Computed values

At the r2SCAN level, NaSrCdAlS4 in Pc shows a hydrostatic piezoelectric coefficient d_h of 18.9 pC/N, a largest shear piezoelectric strain constant of 38.7 pC/N and a max. thickness-shear k² of 20.9 %.

At the r2SCAN level, ScAl3N4 in Pmn21 shows a hydrostatic piezoelectric coefficient d_h of 2.5 pC/N, an algebraically smallest principal piezoelectric strain constant under a polar-axis field of -4.8 pC/N, a largest shear piezoelectric strain constant of 13.5 pC/N and a max. thickness-shear k² of 13.8 %.

According to r2SCAN, Al7BN8 in P3m1 has a hydrostatic piezoelectric coefficient d_h of 1.1 pC/N, an algebraically smallest principal piezoelectric strain constant under a polar-axis field of -1.9 pC/N, a largest shear piezoelectric strain constant of 5.9 pC/N and a max. thickness-shear k² of 6.1 %.

At the r2SCAN level, wurtzite AlN shows a hydrostatic piezoelectric coefficient d_h of 0.9 pC/N, an algebraically smallest principal piezoelectric strain constant under a polar-axis field of -2.1 pC/N, a largest shear piezoelectric strain constant of 6.0 pC/N and a max. thickness-shear k² of 6.2 %.

At the r2SCAN level, ScAl7N8 in P3m1 shows a hydrostatic piezoelectric coefficient d_h of 1.6 pC/N, an algebraically smallest principal piezoelectric strain constant under a polar-axis field of -3.0 pC/N, a largest shear piezoelectric strain constant of 8.9 pC/N and a max. thickness-shear k² of 9.4 %.

According to r2SCAN, HBO2 in Cc has a hydrostatic piezoelectric coefficient d_h of 11.6 pC/N, a largest shear piezoelectric strain constant of 18.8 pC/N, a max. thickness-shear k² of 16.0 % and a figure of merit for sensing in a substrate-clamped film of 12.2 GV/m.

According to r2SCAN, PbTi2GeO6 in R3 has a hydrostatic piezoelectric coefficient d_h of 38.0 pC/N, an algebraically smallest principal piezoelectric strain constant under a polar-axis field of 0.0 pC/N, a largest shear piezoelectric strain constant of 58.8 pC/N and a max. thickness-shear k² of 15.4 %.

According to r2SCAN, NaZnAlS3 in Pmn21 has a hydrostatic piezoelectric coefficient d_h of 1.7 pC/N, an algebraically smallest principal piezoelectric strain constant under a polar-axis field of -4.7 pC/N, a largest shear piezoelectric strain constant of 11.9 pC/N, a max. thickness-shear k² of 4.9 % and a figure of merit for sensing in a substrate-clamped film of 5.7 GV/m.